First-principles data

- (0001) surface of α-quartz (SiO2) with 9.7 geminal silanol groups per nm², N atom (in C12H33N4Zr; bonded to H, 2 C and Zr; donating an H bond to O) of reacted Zr(NEtMe)4 (turned into C12H33N4Zr (with H from the slab, on O)), coverage 0.70 per nm²: HSE06 ΔSCF on r2SCAN+rVV10 geometries (remark: its lab check passed, but had no case like this; other products may be lower) core-level N 1s binding energy (from the vacuum level of the adsorbate-free surface, calibrated to one measured line) 405.39 eV
- NH2/NH-terminated β-Si3N4(0001) with 6.0 NH2 nm⁻² and 6.0 NH nm⁻², surface N atom (bonded to 2 H, and to C of the adsorbate; donating an H bond to N; 0.8 Å above the adsorbate-free surface's top heavy atom) beside reacted CO (turned into CH2NO (with NH2 from the slab, on Si)), coverage 0.67 per nm²: HSE06 ΔSCF on r2SCAN+rVV10 geometries (remark: its lab check passed, but had no case like this; other products may be lower) core-level N 1s binding energy (from the vacuum level of the adsorbate-free surface, calibrated to one measured line) 403.50 eV, core-level N 1s binding-energy shift (relative to the substrate's own line) 3.06 eV
- AlN(10-10) fully covered with Al-NH2 and N-H groups (one NH2 per top Al, one H per top N), surface N atom (bonded to 2 H and Al, and to Al of the adsorbate; donating 2 H bonds to N; level with the adsorbate-free surface's top heavy atom) beside the adsorbed product of the step N-H* + AlEt3 → N-AlEt2* + C2H6, coverage 1.08 per nm²: HSE06 ΔSCF on r2SCAN+rVV10 geometries (remark: its lab check passed, but had no case like this; the product may have lower forms) core-level N 1s binding energy (from the vacuum level of the adsorbate-free surface, calibrated to one measured line) 402.62 eV, core-level N 1s binding-energy shift (relative to the substrate's own line) 1.69 eV
- hydroxylated m-HfO2(-111) with terminal and bridging OH coverages of 2.3 and 2.3 nm⁻², N atom (in C12H30HfN3; bonded to 2 C and Hf, and to Hf of the surface; one of 2 alike) of the adsorbed product of the step O-H* + Hf(NEt2)4 → O-Hf(NEt2)3* + HNEt2, coverage 0.76 per nm²: PBEsol ΔSCF on r2SCAN+rVV10 geometries (remark: its lab check passed, but had no case like this; the product may have lower forms) core-level N 1s binding energy (from the vacuum level of the adsorbate-free surface, calibrated to one measured line) 403.00 eV
- Ru(0001)-(2×2) with 0.25 ML of O in hcp sites, N atom (bonded to 3 C, and to Ru of the surface) of intact adsorbed NMe3, coverage 0.99 per nm²: PBEsol ΔSCF on r2SCAN+rVV10 geometries (remark: its lab check passed, but had no case like this) core-level N 1s binding energy (from the Fermi level, calibrated to one measured line) 399.88 eV